Simulation summary

WC run on monoclinic Ba2MgO3 (C2/c, No. 15), (001) slab, t_film = 18.7 Å finished: computed band-gap energy = 3.00 eV